* NH on amorphous HfO₂ with 6.7 OH/nm², 0.84 intact molecules per nm²: r²SCAN+rVV10 (remark: one small patch, and a learned potential made the glass; a bond of the surface opens) shortest bond from adsorbate N to surface Hf 2.21 Å, shortest bond from adsorbate N to surface O 1.45 Å, largest change in N-H bond length on adsorption -0.024 Å
* SiN(CH3)2 adsorbed on Si-terminated HfSi(210) (axes b < c < a): rev-vdW-DF2 shortest bond from adsorbate N to surface Hf 2.28 Å, shortest bond from adsorbate Si to surface Si 2.40 Å, shortest bond from adsorbate Si to surface Hf 2.72 Å, C-N bond length within the adsorbate 1.48 Å, N-Si bond length within the adsorbate 1.89 Å
* CH₃NH₂ adsorbate on the Hf/N-terminated HfN(100) facet: rev-vdW-DF2 (remark: the program warned about an electronic state) shortest bond from adsorbate N to surface Hf 2.38 Å, C-H bond length within the adsorbate 1.10 Å, C-N bond length within the adsorbate 1.48 Å, N-H bond length within the adsorbate 1.03 Å